Calculated properties

HSE06 gives the random-alloy phase of SnₓZr₁₋ₓSe₂ (x = 0.636) in P3̄m1, No. 164 a theoretical energy gap including spin-orbit interaction of 0.75 eV.
HSE06 predicts that Cr on Li's site in Li8PbO6 in R-3 has a trap level E_t − E_v (3+/4+) of 0.13 eV, a trap depth E_c − E_t (3+/4+) of 3.96 eV, a trap level E_t − E_v (2+/3+) of 2.47 eV, a trap depth E_c − E_t (2+/3+) of 1.62 eV, a trap level E_t − E_v (+/2+) of 2.59 eV and a trap depth E_c − E_t (+/2+) of 1.49 eV.
CCSD(T) embedded in RPA+ gives C interstitial migration in β-gallia (charge state +4) (remark: this method missed its lab check) a ΔE_m ([0 1 0] direction) of 1.47 eV.
r²SCAN+rVV10 with HSE06 band edges predicts that interstitial Ti in Ba2TiS4 in Pnma (remark: From another starting structure this defect rearranged the whole cell, so a lower form exists, its energies are upper limits, and its levels may be wrong) has an emission linewidth at 300 K for electron capture by the +3 charge state of 0.37 eV.
HSE06 gives the monoclinic Sr₃Pt₂O₆(111) surface in C2/c, No. 15 (Sr-terminated, with Sr and 2 O beneath, from the bulk band edges) an electron affinity χ of 0.12 eV.
r²SCAN+rVV10 with HSE06 band edges gives a missing Th atom (VTh) in monoclinic K₂ThSeS₂ in C2/m, No. 12 (remark: further charges may be stable) a number of unpaired electrons in the +4 charge state of 0.00, a number of unpaired electrons in the +2 charge state of 0.00, a number of unpaired electrons in the 0 charge state of 0.00, a number of unpaired electrons in the -3 charge state of 1 and a number of unpaired electrons in the -4 charge state of 0.00.
HSE06 gives substitutional Zr on the Dy site (ZrDy) in orthorhombic Dy₂ZnS₄ in Pnma, No. 62 (position 4a, x/a = 0, y/b = 0, z/c = 0) (remark: 4f levels left out) a trap level E_t − E_v (0/+) of 2.39 eV, a trap depth E_c − E_t (0/+) of 0.93 eV, a trap level E_t − E_v (−/0) of 3.21 eV and a trap depth E_c − E_t (−/0) of 0.11 eV.
r²SCAN+rVV10 predicts that the monoclinic BaGeSiS₄(001) surface in P2₁/m, No. 11 (terminated by 2 S, with BaGeSi beneath) has a scalar surface stress ½ Tr f (positive if tensile) of 0.3 N/m.